DFT results

Within HSE06 ΔSCF on r²SCAN geometries, a copper-for-zirconium substitution (CuZr) in monoclinic O2Zr (charge -3, atom: O with 2 Zr at 1.96 to 2.05 Å and 1 Cu at 1.97 Å, 2.0 Å from the defect) (remark: such values missed their lab check) is found to have an O 1s BE shift referenced to the same crystallographic site in the pristine host of -0.93 eV and an O 1s core-level shift with respect to the site-averaged pristine bulk value of -1.18 eV.

an isolated neutral Cl–Cu atom pair (lowest electronic state found, spin-unrestricted) was studied in scalar-relativistic r²SCAN, where its mean-square total spin ⟨S²⟩ at a distance of 0.2 Å equals 2.01, its mean-square total spin ⟨S²⟩ at a distance of 0.25 Å equals 2.00, its mean-square total spin ⟨S²⟩ at a distance of 0.3 Å equals 2.01, its mean-square total spin ⟨S²⟩ at a distance of 0.35 Å equals 2.01, its mean-square total spin ⟨S²⟩ at a distance of 0.4 Å equals 2.01 and its mean-square total spin ⟨S²⟩ at a distance of 0.45 Å equals 2.01.

Within r²SCAN, a freestanding 3-nm-thick (010)-oriented thin film of orthorhombic NiSi [Pnma] (18 atomic layers, 300 K, current along [001]) (remark: not checked against measurements) is found to have a ballistic Landauer conductance per width of 16.1 G₀/nm, an area-specific ballistic conductance G_bal/A of 0.416 ×10¹⁵ S/m², a ballistic conductance per unit area relative to bulk of 0.829 and a (σ/τ)/(σ/τ)_bulk at equal constant τ of 0.593.

Within PBEsol, Hf0.5Zr0.5O2 in the tetragonal P42/nmc structure with Y replacing 12.5% of the cations, charge-balanced by vacancies on 3.12% of the O sites (clamped to the polar phase's (001) plane at -2% biaxial strain, in its own lowest orientation, one quasi-random Hf14Zr14Y4O62 cell) (remark: not checked against measurements; the tetragonal cell is distorted, and is tetragonal only on average) is found to have a tr(ε∞)/3 of 5.22.

Within HSE06, a boron–phosphorus defect pair (BSi–PSi) in alpha-quartz O2Si [P3_221] (charge -1, spin 1/2, about C1 symmetry, nucleus: O with 1 P at 1.61 Å and 1 Si at 1.62 Å, 1.61 Å from the atom with the most spin, the higher in isotropic coupling's size of 2 such) (remark: this charge is never the stable one) is found to have a ¹⁷O principal hyperfine coupling constant (smallest in magnitude) of -20.4 MHz, a ¹⁷O principal hyperfine coupling constant (middle by magnitude) of -20.7 MHz, a ¹⁷O principal hyperfine coupling constant (largest in magnitude) of -34.8 MHz and a core spin-polarisation contribution to A_iso(¹⁷O) of 3.04 MHz.

A palladium-for-nickel substitution (PdNi) in fluorite-type NiSi2 was studied in r²SCAN (remark: not checked against measurements), where its triply degenerate eigenvalue of the elastic dipole tensor (> 0 for dilatation of the crystal) equals 9.2 eV.

Within scalar-relativistic ωB97M-V, an isolated neutral Ar–Te atom pair (lowest electronic state found, relative to the separate atoms) (remark: not checked against measurements) is found to have an interaction energy ΔE_int at 2 Å of 3.806 eV, an interaction energy ΔE_int at 2.2 Å of 2.045 eV, an interaction energy ΔE_int at 2.4 Å of 1.329 eV, an interaction energy ΔE_int at 2.6 Å of 0.924 eV, an interaction energy ΔE_int at 2.8 Å of 0.461 eV and an interaction energy ΔE_int at 3 Å of 0.214 eV.

Within PBEsol, O migration along the hcp Ru (10-11)[1-210] symmetric tilt GB (remark: the same calculation in r2SCAN missed its lab check) is found to have a Q ∥ [1-210] (incl. any defect formation) of 0.91 eV, a Q ∥ [10-1-2] (incl. any defect formation) of 1.81 eV, an activation energy difference relative to bulk diffusion, along the easiest direction of -0.13 eV and a lowest grain-boundary diffusion activation energy relative to bulk, including the segregation energy of -1.01 eV.

An O atom (bonded to 2 In and 2 Zn; 3.82 Å from the defect) at an O vacancy holding one H (charge +1; as H on metal; the missing O was bonded to 2 In, 1 Ga and 1 Zn; nearest metals Ga at 1.8 Å, In at 2.1 Å, Zn at 2.5 Å, In at 2.5 Å and In at 3.6 Å) in non-crystalline In–Ga–Zn oxide with [In]:[Ga]:[Zn] = 2:3:1 was studied in LAK on r²SCAN geometries (remark: such values missed their lab check; a learned potential made the glass), where its NQCC C_Q for ¹⁷O equals -1.37 MHz.

A zinc-vacancy complex (ZnSi–VSi) in diamond cubic Si (charge -2, spin 1, about C3v symmetry, nucleus: Si with 3 Si at 2.37 Å, with the most spin, mean of 3 alike) was studied in HSE06 (remark: the isotropic part lacks core polarization), where its ²⁹Si Fermi contact term equals -238 MHz and its anisotropic HF interaction constant b for ²⁹Si (defined by A∥ = a + 2b) equals -17.8 MHz.

The reaction HfCl4 → HfCl3* + Cl* at a full inhibitor layer of trichloro(propyl)silane (bound by Si(nPr)Cl3 → SiC3H7* + 3 Cl*; 1.3 per nm²) on clean W(110) (1.48 nm² cell, gas at 10 Pa) was studied in transition-state theory on optB88-vdW//r²SCAN+rVV10 (remark: not checked against measurements; from a constrained structure, not a true saddle; the inhibitors move aside, over an unknown barrier; with estimated vibrations), where its log10 of the site-normalised net rate (s⁻¹) at 150 °C, parallel reactions not considered equals 4.2, its log10 of the site-normalised net rate (s⁻¹) at 250 °C, parallel reactions not considered equals 3.8 and its log10 of the site-normalised net rate (s⁻¹) at 350 °C, parallel reactions not considered equals 1.2.

V_O–N complex near the a-Al2O3/a-InGaZnO4 interface (5.1 Å into the amorphous Al2O3 from interface 2) was studied in HSE06 (remark: one site in one model; includes a wider rearrangement of the stack; not checked against measurements), where its energy released on binding a free N atom, with the defect in charge state +1 both before and after equals 4.27 eV.

the gas-phase reaction NiCp2 → NiCp + Cp was studied in ωB97M(2)//PBE0-D3(BJ) (remark: not checked against measurements), where its heat of reaction, ΔH, at 298 K equals 365.4 kJ mol⁻¹.

the gas-phase dissociative electron attachment e⁻ + SiH2ClBr → SiHClBr + H⁻ was studied in B2GP-PLYP-D3(BJ)//ωB97X-D3(BJ) (remark: not checked against measurements), where its thermochemical onset at 0 K equals 3.24 eV.

C2H2 adsorbed on fluorinated monoclinic HfO2(-111), with 18.3 F per nm² (coverage 0.76 per nm², intact) was studied in r²SCAN+rVV10 (remark: not checked against measurements; the surface is metastable, as it has a lower form), where its E_ads (negative for stable adsorption) equals -0.39 eV.

Within r²SCAN, an In atom (neighbours O at 2.07, 2.14, 2.18, 2.22, 2.31 and 2.32 Å; nearest metal Zn at 2.99 Å; 4.77 Å from the defect) at an O vacancy holding one H (charge 0; as H on metal; the missing O was bonded to 2 In and 2 Zn; nearest metals In at 1.9 Å, Zn at 2.0 Å, Zn at 2.2 Å, In at 2.7 Å and Zn at 3.5 Å) in non-crystalline In–Ga–Zn oxide with [In]:[Ga]:[Zn] = 1:1:2 (remark: not checked against measurements; a learned potential made the glass; this method's Ga and In couplings were 30 to 70% too small in two measured radicals; the isotropic part lacks core polarization; this form is never the stable one in HSE06) is found to have a ¹¹⁵In isotropic hyperfine coupling constant of 60.4 MHz, a ¹¹⁵In HFCC (smallest-magnitude principal component) of 59.8 MHz, a ¹¹⁵In A-tensor principal value (middle by absolute value) of 60.0 MHz and a ¹¹⁵In hyperfine interaction along the principal axis of strongest coupling of 61.4 MHz.

Within CCSD(T)//ωB97X-D3(BJ), the gas-phase dissociation CdMe2 → CdMe + CH3 (remark: not checked against measurements) is found to have a BDE at 0 K of 2.67 eV.

Within LDA, monoclinic (P21/c) ZrO2 with Y on 6.25% of the cation sites, Ga on 6.25% of the cation sites and compensating vacancies on 3.12% of the O sites (stress-free, one quasi-random Zr28Y2Ga2O62 cell) (remark: not checked against measurements) is found to have a tr(ε∞)/3 of 5.12.

Within ωB97M-V/C-PCM//B3LYP-D4, the aqueous cleavage of the Si-N bond of Si(SiH3)(NH2)2-NHSiH3 (a cluster model of silicon-rich nitride) by acid hydrolysis with H3O⁺ (3 further explicit waters, etchant at 1 mol/L, associative path) (remark: this method missed its lab check; the change with temperature is unreliable; probably overstates the barrier, as another protonated group would leave first; ωB97M-V's Si-N barriers are far below those from measured etch rates) is found to have a log10 k (Eyring, per bond, k in s⁻¹, 80 °C, 1 M etchant) of 2.8 and a log10 k (Eyring, per bond, k in s⁻¹, 160 °C, 1 M etchant) of 4.4.

A C atom (in CF2; bonded to 2 F, and to Si and Co of the surface) of reacted CF3 (split into CF2 (on Co and Si) and F (on Si)) on (111)-oriented CoSi2 with a bare surface ending in the atomic planes Si, Co, Si (coverage 0.91 per nm²) was studied in r²SCAN ΔSCF on r²SCAN+rVV10 geometries (remark: its lab check passed, but had no case like this; other products may be lower), where its Fermi-referenced C 1s XPS binding energy calibrated to a single measured peak equals 286.54 eV.

A carbon interstitial (C_i) in monoclinic O3W [P2_1/c] was studied in HSE06 (remark: a lower state may be missing; this method missed its lab check on levels), where its ZPL for capture of a valence-band hole (initial charge state +3) equals 2.48 eV, its lattice reorganization energy λ (h⁺ capture, initial q = +3) equals 0.57 eV, its ⟨ħω⟩ (h⁺ capture, initial q = +3) equals 83 meV, its classical activation barrier to radiationless hole capture at a centre of charge +3 equals 1.58 eV, its photoluminescence peak energy for radiative recombination of a valence-band hole with the defect in charge state +3 equals 1.91 eV and its FWHM at 300 K of the luminescence from hole capture by a centre of charge +3 equals 0.53 eV.

Within RPBE, the Al adatom on Al-terminated θ-CuAl2(001) (ideal cut, lowest-energy termination) (remark: the same calculation in r2SCAN missed its lab check on pure metals' adatoms) is found to have a diffusion barrier Em of 0.37 eV, a total activation energy of diffusion (E_form + E_mig), stoichiometric crystal at 300 °C of 0.79 eV and a migration barrier counted from the lowest metastable state on its path of 0.06 eV.

diamond(100) slab with F surface coverage of 23.7 atoms per square nanometre, built from the bare (2×1) surface with symmetric dimers (1.01 nm² cell) was studied in r²SCAN+rVV10 (remark: a rebuilt layer, which a real surface needn't reach; from a provisional projection; r2SCAN+rVV10's magnetism here may be an artefact), where its mean ICOHP for F-C pairs where the added F binds to 1 C equals -13.04 eV and its mean ICOBI per F–C bond, added F with 1 C neighbours equals 0.92.

AlCl3 adsorption on GaN(10-10) bearing Ga–NH2 and N–H terminations, one per top atom (coverage 1.01 per nm², intact) was studied in r²SCAN+rVV10, where its surface distortion energy equals 1.37 eV, its E(adsorbate in adsorbed geometry) − E(relaxed free adsorbate) equals 2.09 eV, its E_int between the deformed adsorbate and surface equals -6.29 eV, its dispersion component of the adsorption energy from the nonlocal correlation functional equals -0.43 eV, its ΔZPE of adsorption equals 0.04 eV and its highest adsorbate harmonic frequency equals 668 cm⁻¹.

Within r²SCAN, the Σ3 (11 11 -1)/(115)[1-10] asymmetric tilt grain boundary in fcc Rh (remark: may include another fault beside the boundary) is found to have a minimum Rh-Rh distance of 2.54 angstrom.

Within ωB97M-V//r²SCAN+rVV10, SiH2Cl2 adsorbed on bare anatase TiO2(101) (coverage 0.86 per nm², reacted: split into SiH2Cl (on O and Ti) and Cl (on Ti), 1 Si-Cl bond opened) (remark: not checked against measurements; other products may be lower) is found to have an E_ads for reactive adsorption from the gas phase (negative if exothermic) of -1.59 eV.

the gas-phase reaction SnCl4(C2H4) → SnCl4 + C2H4 was studied in ωB97M(2)//PBE0-D3(BJ) (remark: not checked against measurements; a ligand is only loosely held), where its bond dissociation energy at 298 K (as an enthalpy) equals 8.0 kJ mol⁻¹.

The reaction As-Se + H2O → As-OH + H-Se of one molecule with one As-Se bond in amorphous As2Se3 (at one 2.43 Å bond picked as typical, with the attacked As bonded to 3 Se, and the leaving Se to 2 As at an angle of 98° to the bond, in the product) was studied in r²SCAN+rVV10 (remark: a learned potential made the glass), where its interatomic distance from the attacked As center to the leaving-group Se equals 3.53 angstrom, its As–O_mol distance at the attacked As equals 1.79 angstrom, its O(molecule)–H(transferred) distance equals 5.77 angstrom and its distance between the leaving-group selenium and the transferring hydrogen equals 1.48 angstrom.

the 180° (100) domain wall of tetragonal PbTiO3 (at -2% biaxial strain across the polar axis) was studied in LDA on r²SCAN+rVV10 geometries (remark: not checked against measurements), where its wall energy equals 313.7 mJ/m².

the elementary step cyclo[CCCH2CH2CH(O)CHCH2CH2]* → cyclo[CCCH2CH2CCH(O)CH2CH2]* + H* on the Ir(211) surface was studied in harmonic transition-state theory on r²SCAN+rVV10//rev-vdW-DF2 (remark: the same calculation in rev-vdW-DF2 missed its lab check on barriers), where its 200 °C forward rate constant, log10(k/s⁻¹) equals 6.0, its 300 °C forward rate constant, log10(k/s⁻¹) equals 7.3, its 400 °C forward rate constant, log10(k/s⁻¹) equals 8.1 and its log10 of the backward rate constant in site⁻¹ s⁻¹ at 300 °C and unit coverages equals 4.2.

Within r²SCAN, an O atom (bonded to 1 In and 3 Zn; 3.82 Å from the defect) at interstitial H (charge -1; as a hydroxyl; nearest metals Zn at 2.5 Å, In at 2.6 Å, In at 2.6 Å, Ga at 2.7 Å and Zn at 2.9 Å) in non-crystalline In–Ga–Zn oxide with [In]:[Ga]:[Zn] = 5:1:6 (remark: not checked against measurements; a learned potential made the glass; it may ionize in a larger cell; metals trap two of the electrons, and in HSE06 such forms are almost never as stable as charge +1; without the cell's charged background, about 0.2 eV higher per unit of positive charge; with the core hole its sign may differ) is found to have an O 1s XPS binding energy shift (initial-state approximation) referenced to the mean of all O sites in the defect-free film of -0.06 eV and a change in the atom's initial-state O 1s binding energy on introducing the defect of 0.12 eV.

An O atom (bonded to 2 Ga and 1 Zn at 1.83 to 2.01 Å) in low-density a-InGaZnO4 (ρ = 5.53 g/cm³) (defect-free, quenched sample 1) was studied in r²SCAN with semicore states (remark: such values missed their lab check; a learned potential made the glass), where its NQCC C_Q for ¹⁷O equals 5.35 MHz.